Calculated properties

Crystal	System	Method	Remark	Result
bcc Mo(110) / Al2Mo-terminated R-3c Al5Mo(0001) junction	listed bottom to top, 15:5 surface-cell match, strain ≤ 2.7%, close-packed rows parallel	r2SCAN + Landauer transport	this method missed its lab check on sharp joins of pure metals; an idealized interface	resistance-area product 3.11 fΩ m²; mean electron reflection probability for incidence from the lower Mo 82.0 %; R̄ for electrons incident from the upper Al5Mo 46.9 %; Landauer–Büttiker conductance per unit area 0.2076 ×10¹⁵ S/m²
gas-phase dissociative electron attachment e⁻ + Si(NMe2)(OMe)3 → Si(OMe)3⁻ + NMe2	-	PBE0-D3(BJ)//ωB97X-D3(BJ)	not checked against measurements	thermodynamic threshold (T = 0 K) 2.85 eV
AlN(10-10), with one NH2 on each top Al and one H on each top N	reaction N-H* + N-AlMe(OiPr)* → (N)2Al(OiPr)* + CH4 (later ligand exchange; following N-H* + AlMe2(OiPr) → N-AlMe(OiPr)* + CH4; the grafted Al is bonded to one N and one NH2 of the surface), 0.93 nm² cell	r2SCAN+rVV10	-	transition-state interatomic distance of the H–C bond made in the reaction 1.37 Å; transition-state interatomic distance of the Al–N bond made in the reaction 2.00 Å; transition-state interatomic distance of the N–H bond broken in the reaction 1.39 Å; transition-state interatomic distance of the Al–C bond broken in the reaction 2.32 Å; lower bound on the imaginary frequency of the transition state 1297 cm^-1
CH2 adsorbed on Si(100)-(2×1), with one H on each dimer atom	coverage 0.85 per nm², reacted: CH3 (with H from the surface, on Si)	RPBE-D3//r2SCAN+rVV10	not checked against measurements; other products may be lower	energy change on reactive adsorption of the gas-phase molecule (negative if exothermic) -4.76 eV
H2 adsorbate on IrSi(011) with Si termination, indexed with axes b < a < c	-	RPBE//rev-vdW-DF2	the same calculation in rev-vdW-DF2 missed its lab check	adsorbate binding energy (negative = attractive) 0.02 eV
c-boron nitride	silicon–hydrogen defect pair (Si(B)–H(i)), most favourable atomic arrangement for each defect charge	DFT (r2SCAN)	not checked against measurements	defect relaxation volume for q = 0 9.7 Å3; strain derivative of the formation energy in charge state 0 under tensile biaxial strain in the (001) plane -374 meV/%; lowest slope of formation energy vs. tensile strain among defect orientations, uniaxial stress along [110], charge 0 -214 meV/%; dE_f/dε for uniaxial stress ∥ [110] (ε > 0 in tension, q = 0, max. over orientations) -162 meV/%
amorphous In-Zn mixed oxide with a molar In-to-Zn ratio of 1:5	O atom (neighbours Zn at 1.97 Å (which has 3 O), Zn at 1.97 Å (4 O), Zn at 2.11 Å (4 O), In at 2.15 Å (5 O); 3.37 Å from the defect) at an O vacancy (charge +1; the missing O was bonded to 1 In and 3 Zn; nearest metals Zn at 1.7 Å, Zn at 2.3 Å, Zn at 2.4 Å, In at 2.6 Å and Zn at 3.3 Å)	DFT (r2SCAN)	a learned potential made the glass; this form is never the stable one in HSE06	local s spin magnetization inside the PAW sphere 0.006 electrons; spin-up minus spin-down p occupancy of the atom's PAW sphere 0.069 electrons
cyclo[C(CHCH3)CHCHCHCH] adsorbed on Ir(211)	-	detailed balance with unit sticking on rev-vdW-DF2	this method missed its lab check on binding energies	base-10 logarithm of the desorption rate constant in s⁻¹ at 200 °C -22.5; base-10 logarithm of the desorption rate constant in s⁻¹ at 300 °C -15.2; base-10 logarithm of the desorption rate constant in s⁻¹ at 400 °C -10.1